First-principles data

We ran SCAN on GaAgCs2Cl6 in Fm-3m and found that its calculated smallest valence-to-conduction band gap at the same k-point is 1.352 eV. When potassium hexafluorotantalate in R-3 is calculated with r2SCAN, the calculated smallest valence-to-conduction band gap at the same k-point is 7.256 eV. When TiHf2S6 in P-3m1 (-1% biaxial strain in the (0001) plane) is calculated with revTPSS, the calculated smallest valence-to-conduction band gap at the same k-point is 0.612 eV. We ran GW (G0W0@HSE06) on PdPbF6 in R-3 (+1% biaxial strain in the (0001) plane) and found that its calculated smallest valence-to-conduction band gap at the same k-point is 5.653 eV. We ran PBEsol on Mg7CaO8 in P3m1 and found that its calculated smallest valence-to-conduction band gap at the same k-point is 3.245 eV. When Sr2AsCl in R-3m (+2% biaxial strain in the (0001) plane) is calculated with HSE06, the calculated smallest valence-to-conduction band gap at the same k-point is 2.071 eV. We ran DD-r²SCANH on ordered Sc0.5Ga0.5N in P3m1 (-3% uniaxial strain along [1-100]) and found that its calculated smallest valence-to-conduction band gap at the same k-point is 3.657 eV. We ran HSE06 on Mg2TiO4 in C2/m (on the lattice of Mg2HfO4) and found that its calculated smallest valence-to-conduction band gap at the same k-point is 4.144 eV.